Calculated properties

## OsGa3 (space group P42/mnm), at 6 GPa
DFT-PBEsol results
volume: 17.0 Å³ per atom

## CLaLuN2O2 (space group P3m1)
DFT-PBEsol results
elastic constant C33: 214.0 GPa
elastic constant C44: 11.69 GPa
Poisson's ratio (Hill average): 0.402
longitudinal speed of sound in a polycrystal: 4.948 km/s
transverse speed of sound in a polycrystal: 2.000 km/s
elastic Debye temperature: 275.7 K

## As2OTiZr (space group C2/m)
DFT-HSE06 results
volume: 18.3 Å³ per atom

## AlGaP2 (space group P2/m)
PET-OMAD-S (machine-learned potential) results
elastic Debye temperature: 422.3 K

## Au2BaS2Se2Sn (space group C2)
BEEF-vdW results
formation energy: -0.78 eV per atom

## zincblende MgSe, (111)-plane biaxial strain: -1.2%
MACE-MPA-0 (machine-learned potential) results
energy relative to the unstrained cell: 2.314 meV/atom
mean in-plane stress, positive in tension: -1.154 GPa

## Bi2S6SbSc (space group P1)
r2SCAN+SOC results
remark: doubtful: it includes the strain energy of another functional's geometry
energy of mixing from ScBi3S6 and ScSb3S6 in the R-3 structure: 0.936 meV/atom

## STi2Y (space group R3m)
HSEsol results
volume: 19.7 Å³ per atom